1. lead bismuth sulfide (PbBi2S4) [R-3m], -2% biaxial strain in the (0001) plane: AK13 computed minimum vertical band gap 1.898 eV
2. Cd2GePbP4 [I-4]: SevenNet-0 (machine-learned potential) compression modulus 48 GPa
3. Lu3Co2Zn [P4/mmm]: GGA-PBEsol magnetic moment 0.09 μ_B/atom
4. lanthanum gold germanide (La4Au3Ge) [Pmm2]: mBEEF formation energy from the elements -0.93 eV per atom
5. Hf2WS2Se4 [P3m1]: HSE (remark: doubtful: it includes the strain energy of another functional's geometry) formation energy from the elements -1.09 eV per atom
6. O (oxygen) [C2/m], at 1.5 GPa: PBEsol+D3(BJ) V/N 10.4 Å³ per atom
7. TiRh2Al [P4/mmm]: GGA-PBEsol V/N 14.0 Å³ per atom
8. copper mercury tin sulfide (Cu2HgSnS4) [Aem2]: r²SCAN electronic DOS in a window of about ±0.4 eV centered on the Fermi energy 0.188 states/eV per atom
9. intermetallic La4Zn4Al3In [Pm], -0.75% uniaxial strain along [100]: HISS V/N 23.8 Å³ per atom
10. cesium magnesium lead arsenide (CsMg2Pb2As3) [Pmmm]: HSE (remark: doubtful: it includes the strain energy of another functional's geometry) formation energy from the elements -0.33 eV per atom
11. sodium lithium yttrium phosphide (NaLi2YP2) [P-3m1], on the lattice of NaLi2AcP2: GGA-PBEsol computed bandgap 0.58 eV
12. intermetallic Mn2PtPdNi2 [P4/mmm], at 4 GPa: r²SCAN V/N 13.1 Å³ per atom